DFT results

* GeSi2 (space group P2/m), Al substituting for Si (next to 2 Ge and 2 Si), 1 in 16: PET-OMAD-S (machine-learned potential) energy of substitution 0.56 eV
* WMo₂S₅Te (space group P3m1), Se-on-Te substitution, 1 of 7 replaced: DFT (LDA) (remark: doubtful: it includes the strain energy of another functional's geometry) energy of substitution -1.07 eV
* D019 MoCo₃, Y-on-Mo substitution, 1 of 6 replaced: BEEF-vdW (remark: doubtful: it includes the strain energy of another functional's geometry) energy of substitution 0.87 eV
* Sc8CAs3S3 (space group R-3m), P substituting for As, 1 in 6: DFT-PBEsol energy of substitution -0.44 eV
* BaAu₂AlSn (space group Cmme), Si-on-Sn substitution, 1 of 6 replaced: DFT-HSE06 energy of substitution 0.86 eV
* Ta₂NbSi₂ (space group P4/mbm), Sc-on-Nb substitution, 1 of 6 replaced: DFT-PBEsol energy of substitution -0.34 eV
* KBS2 (space group R-3c), Cs substituting for K, 1 in 6: PET-OMAD-S (machine-learned potential) energy of substitution -0.04 eV
* α-tin monosulfide (space group Pnma), Br-on-S substitution, 1 of 16 replaced: DFT-HSE06 (remark: doubtful: it includes the strain energy of another functional's geometry) energy of substitution 0.72 eV
* Sc2TiMnSi2 (space group P-4m2), Cr substituting for Mn, 1 in 4: DFT-r2SCAN (remark: doubtful) energy of substitution 0.42 eV
* Ti₆IrPd (space group Pm3̄), Cu-on-Ir substitution, 1 of 4 replaced: PET-OMat-S (machine-learned potential) energy of substitution 2.14 eV
* InAlP₂ (space group Pm), Pb-on-In substitution (site 3 of 3), 1 of 6 replaced: DFT (LDA) (remark: doubtful: it includes the strain energy of another functional's geometry) energy of substitution 1.58 eV
* MnCo2Sn (space group Fm-3m), Pt substituting for Sn, 1 in 8: DFT-PBEsol energy of substitution 0.84 eV
* Al₃P₂As (space group P4̄m2), Pb-on-Al substitution (site 4 of 4), 1 of 24 replaced: DFT-r2SCAN energy of substitution 2.42 eV
* MgCd₂Hg₂Te₅ (space group Cm), Ga-on-Hg substitution (site 1 of 2), 1 of 6 replaced: DFT-PBEsol (remark: doubtful) energy of substitution 0.19 eV
* LiNbO3-type lithium tantalate, Ga-on-Li substitution, 1 of 8 replaced: DFT-r2SCAN energy of substitution 4.81 eV
* In₆AlP₃As₄ (space group Cm), Sn-on-As substitution (site 4 of 4), 1 of 12 replaced: DFT-PBEsol energy of substitution 0.34 eV
* AuZnGe (space group F-43m), Al substituting for Zn, 1 in 8: DFT-HSE06 (remark: doubtful) energy of substitution -0.47 eV
* La8SnBi4Te3 (space group R-3m), In substituting for Bi (site 1 of 2), 1 in 8: DFT-HSE06 energy of substitution 1.79 eV
* Ba₃NiO₄ (space group R3̄c), Cr-on-Ni substitution, 1 of 4 replaced: r2SCAN+rVV10 energy of substitution -1.30 eV
* chalcopyrite zinc tin arsenide, Zr-on-Sn substitution, 1 of 8 replaced: DFT-HSE06 (remark: doubtful: it includes the strain energy of another functional's geometry) energy of substitution -0.57 eV
* Cr3Si-type triniobium aluminide, W-on-Al substitution, 1 of 8 replaced: DFT-PBEsol energy of substitution 0.14 eV
* Ta₁₀Ge₅Si (space group F222), vanadium-on-Ta substitution (4-fold site), 1 of 20 replaced: DFT-HSE06 energy of substitution -0.15 eV
* Ba₂Pd₆AlAs (space group R3̄m), In-on-Al substitution, 1 of 4 replaced: WC (remark: doubtful: it includes the strain energy of another functional's geometry) energy of substitution 0.88 eV
* HfPdTe4 (space group P-3m1), I substituting for Te (next to 3 Pd), 1 in 16: DFT (LDA) (remark: doubtful: it includes the strain energy of another functional's geometry) energy of substitution -0.22 eV
* Ta₃AlC₂ MAX phase, Si-on-C substitution, 1 of 16 replaced: DFT-r2SCAN energy of substitution 4.31 eV
* Sr₃Ag₁₁ (space group C2/m), K-on-Sr substitution (16-fold site), 1 of 6 replaced: DFT-PBEsol (remark: doubtful) energy of substitution 1.53 eV
* CaRu6P4 (space group P-6m2), O substituting for P (9-fold site), 1 in 12: DFT-HSE06 energy of substitution 5.34 eV
* Sn₃GeSe₄ (space group Pm), Bi-on-Se substitution (site 1 of 4), 1 of 16 replaced: r2SCAN+rVV10 energy of substitution 1.74 eV
* PtS (space group P42/m), Na substituting for Pt (site 1 of 3), 1 in 16: DFT (LDA) (remark: doubtful: it includes the strain energy of another functional's geometry) energy of substitution 0.38 eV
* Ti₂PtPdGa₂ (space group P6̄m2), Ge-on-Ga substitution (next to 3 Pd, 2 Pt and 6 Ti), 1 of 12 replaced: r2SCAN+SOC (remark: doubtful: it includes the strain energy of another functional's geometry) energy of substitution 0.13 eV
* Sr2SnO4 (space group Cmce), Ti substituting for Sr, 1 in 8: DFT-r2SCAN (remark: doubtful: two programs disagree under PBEsol) energy of substitution 1.54 eV
* SrCu₂O₃ (space group Cmmm), Cd-on-Sr substitution, 1 of 6 replaced: DFT-HSE06 (remark: doubtful: it includes the strain energy of another functional's geometry) energy of substitution 4.50 eV